{"formula": "rhombohedral FLaO", "xc": "PBEsol", "lattice parameter a [Å]": 4.016, "length of lattice vector c [Å]": 20.07, "ρ_calc [g/cm³]": 6.180, "mean nearest-neighbour distance [Å]": 2.443, "minimum atomic pair distance r_min [Å]": 2.385, "lab value": "a = 4.06, c = 20.21 Å; FLaO (CaF2 type, Fm-3m): density 6 g/cm³ (X-ray density from lattice constants, X-ray diffraction)"}
{"formula": "Hf3NbC4", "sg": "R-3m", "case": "(11-20) surface, 4.9 Å film", "xc": "PBE", "mean nearest-neighbour distance [Å]": 2.224, "slab thickness between the outermost nuclei [Å]": 3.235, "minimum atomic pair distance r_min [Å]": 2.161}